Simulation summary

With DFT (PBEsol), we obtain for a (0001)-oriented surface of rhombohedral NiGeO3 [R-3] (9.1 Å slab) a surface energy per unit area of 0.8 J/m^2. With DFT (r2SCAN), we obtain for monoclinic VAlO3 [P21/m] (remark: not the ground state) a mean atomic volume of 11 Å³ per atom. Calculations on monoclinic Mg3ZnMo4O16 [C2] with DFT (PBEsol) (remark: doubtful) yield a hole effective mass (harmonic mean over directions) of 2.364 m₀. Calculations on titanium replacing tin (site 1 of 2) in rhombohedral tin disulfide [R-3m] (1 out of 12) with rVV10 yield a substitution energy of -2.1 eV. With PET-OMAD-S (machine-learned potential), we obtain for Ti5Mo3 [Pmm2] a heat of formation of -0.1 eV/atom. With DFT (PBEsol), we obtain for manganese replacing nickel (next to 9 Ni and 3 Si) in hexagonal Ni5Si [P-62m] (1 out of 30) an electronic DOS in a window of about ±0.4 eV centered on the Fermi energy of 1.227 states/eV per atom, a degree of spin polarisation around EF of -5.64 % and a maximum local spin moment of 2.827 Bohr magnetons. With DFT (PBEsol), we obtain for Bi substituting for Se (site 7 of 7) in Mg3Zn4Se7 [R3m] (1 in 21) a total magnetization of the cell of 1 Bohr magnetons and a maximum local spin moment of 0.304 Bohr magnetons. With DFT (r2SCAN), we obtain for a neutral O vacancy (next to 3 Mg and 1 Zn) in MgZnO2 [P-421m] (32-atom cell) a calculated largest spacing between adjacent energy levels near the Fermi level of 1.595 eV and a calculated E_gap (HOMO-LUMO) of 1.595 eV. Experimentally, Mg0.5Zn0.5O (alloy) has a band gap of 4.5 eV (film). Calculations on a (110)-oriented surface of chalcopyrite lithium aluminum telluride (11.2 Å slab) with LAK yield a calculated energy gap of 2.6 eV. With r2SCAN+D3(BJ), we obtain for As substituting for Se (site 1 of 2) in Tl2Hg3Se4 [C2/c] (1 in 16) a substitution energy of 1.6 eV. Calculations on Zn substituting for Pt in TiCoPtCu [Pmmm] (1 in 8) with DFT (PBEsol) yield an electronic DOS in a window of about ±0.4 eV centered on the Fermi energy of 0.626 states/eV per atom. Calculations on hexagonal Hf3ZrN4 [P63/mmc] with OFR2 (remark: doubtful: it includes the strain energy of another functional's geometry) yield a heat of formation of -2.0 eV/atom. Calculations on orthorhombic Mg3IrCu [Cmcm] with DFT (PBEsol) yield a Debye temperature ΘD from the average sound velocity of 266.7 K. Calculations on strontium replacing lanthanum (site 2 of 2) in tetragonal La3Y12Sc [P4/mmm] (1 out of 6) with DFT (PBEsol) yield a substitution energy of 0.6 eV. Calculations on antimony replacing tellurium (site 1 of 2) in trigonal Hf2Se3Te [P3m1] (1 out of 8) with SG4 (remark: doubtful: it includes the strain energy of another functional's geometry) yield a substitution energy of 1.3 eV. With optB88-vdW, we obtain for monoclinic Ca2Au9Sn [C2/m] an electronic DOS in a window of about ±0.4 eV centered on the Fermi energy of 0.368 states/eV per atom.